DFT results

Crystal; Symmetry; Case; experimental value; Theory; Remark; Result
Sn6SiO8; P6_3mc, #186; -; -; a fit to the RPA's screening (on r2SCAN's bands); -; inverse range of the dielectric screening 1.22 Å⁻¹
Sr4Bi3 (100); I-43d, #220; -; -; r2SCAN meta-GGA; -; "adsorption energy E_ads of H at the r2SCAN level 0.204 eV; r²SCAN adsorption energy of CO -0.66 eV; ΔE(H*) − ΔE(CO*) computed with r2SCAN 0.86 eV"
rock salt calcia; Fm-3m, #225; -; formation enthalpy -634.9 kJ/mol (cubic, 298 K); r2SCAN+rVV10; -; formation energy -3.28 eV/atom
B4C (boron carbide); Cm, #8; Be_{B} center; -; the study of a defect (r2SCAN, against HSE06's band edges); -; defect formation energy (DFE) with E_F at the center of the band gap, under defect-favoring growth conditions 1.13 eV
FePtSb4; P2_1/c, #14; -; -; r2SCAN meta-GGA; -; "ρ 9.15 g cm⁻³; energy above the convex hull of competing phases 59 meV/atom; cohesive energy of the solid 3.63 eV/atom; DOS(E_F) 0.21 per eV per atom"
Sc5SbAs2; Pnma, #62; -; -; r2SCAN+rVV10; the magnetic order is undecided; total magnetic moment per atom 0.00 Bohr magnetons per atom
chalcopyrite CdSiAs2; I-42d; temperature: 300, bands: hse06, doping: 18; -; Boltzmann transport at a constant relaxation time (r2SCAN's bands fitted to HSE06's, without spin-orbit coupling); -; "thermopower at 300 K for hole doping of 10¹⁸ cm⁻³ within the constant scattering time approximation 361 μV K⁻¹; p-type power factor maximised over carrier concentration at 300 K for a 10 fs scattering time 11.0 μW/(cm K²); p-type PF_max (best axis, 300 K, τ = 10 fs) 11.3 μW/(cm K²); p-type PF_best/PF_worst at 300 K and the optimal doping for the best axis 1.0"
hexagonal cadmium telluride (10-10); -; -; CdTe (F-43m): ionisation energy 5.7 eV; r2SCAN+rVV10; -; ionization potential (IP) 5.53 eV
Ga2CrTe4; P-3m1, #164; -; -; r2SCAN+rVV10; -; formation energy -0.38 eV/atom
Sr3SbBO3; P6_3/mmc, #194; -; -; HSE06 hybrid DFT; -; theoretical energy band gap 2.93 eV
2H-tungsten disulphide; P6_3/mmc, #194; -; -; r2SCAN+D4; -; total magnetic moment per atom 0.00 Bohr magnetons per atom
Pb2HfF8; C2/m, #12; -; -; r2SCAN meta-GGA; -; total magnetic moment per atom 0.00 Bohr magnetons per atom
Mg2ZrO4; C2/m, #12; Ag_{i} center; -; r2SCAN, against HSE06's band edges; -; "donor CTL below the CB minimum 1.00 eV; acceptor CTL w.r.t. VBM 4.57 eV; depth of the defect's deepest level from the nearer band edge 1.43 eV"
NiRhP6; C2/m, #12; -; -; r2SCAN meta-GGA; -; formation energy -0.47 eV/atom
Fe5Ga3Ge2 (310); C2/m, #12; -; -; r2SCAN meta-GGA; -; work function Φ 4.32 eV
Pt7Ga; Fm-3m, #225; -; -; r2SCAN meta-GGA; -; formation energy -0.23 eV/atom
DyRu2P2; I4/mmm, #139; -; -; r2SCAN meta-GGA; 4f moments left out; total magnetic moment per atom 0.00 Bohr magnetons per atom
chalcopyrite BeGeAs2; -; -; -; r2SCAN meta-GGA; -; formation energy -0.24 eV/atom
langasite-type Ca3Al3NbSi2O14; -; -; -; HSE06 hybrid DFT; -; theoretical minimum direct band gap 5.69 eV
AlB2-type ThAl2 (11-22); -; -; -; r2SCAN meta-GGA; -; specific surface energy 1.44 J/m^2
MnSn2O6; P42/mnm; (110) surface; -; HSE06, as a correction to r2SCAN+U+rVV10; -; "ionization potential from the HSE06 hybrid functional 8.77 eV; hybrid-functional (HSE06) electron affinity at the most stable facet 6.26 eV"
C2F6 (R-116); C2/m, #12; -; -; r2SCAN+rVV10; -; "modulus of elasticity in shear 5 GPa; Young's modulus E 14 GPa"
TlNi2S2; I4/mmm, #139; -; -; r2SCAN meta-GGA; -; "modulus of elasticity in shear 19 GPa; Young's modulus E 50 GPa"
CaNbB4; P6/mmm; -; -; GGA-PBEsol; -; B_0 195 GPa
CuGaTeS; I2_12_12_1, #24; -; -; HSE06 hybrid DFT; -; theoretical energy band gap 1.36 eV
Pd4Se (112); P-42_1c, #114; -; -; r2SCAN+rVV10; -; specific surface energy 1.42 J/m^2
PrPdIn; P-62m, #189; -; -; r2SCAN meta-GGA; -; "ρ 8.50 g cm⁻³; energy above the convex hull of competing phases -48 meV/atom; DOS(E_F) 0.90 per eV per atom"
PbHfS3; Pnma, #62; -; -; HSE06 with spin-orbit coupling where it matters, averaged at 300 K, over all directions; -; ⟨m_h*⟩ (HSE06) 0.84 m₀
Pt6Cu5As; C2/m, #12; -; -; r2SCAN meta-GGA; -; "ρ 15.47 g cm⁻³; energy above the convex hull of competing phases 93 meV/atom; cohesive energy of the solid 4.84 eV/atom; DOS(E_F) 0.51 per eV per atom"
Lu2CoRu3 (01-15); R-3m, #166; -; -; r2SCAN meta-GGA; -; specific surface energy 2.17 J/m^2
Cd4Se3S; Pmn2_1, #31; Bi_{Se} center; -; the study of a defect (r2SCAN+rVV10, against HSE06's band edges); -; defect formation energy (DFE) with E_F at the center of the band gap, under defect-favoring growth conditions 1.52 eV
β-NaFeO2-type lithium indium sulfide; -; -; -; r2SCAN+rVV10; -; lowest energy change on exchanging the positions of two dissimilar atoms 1.21 eV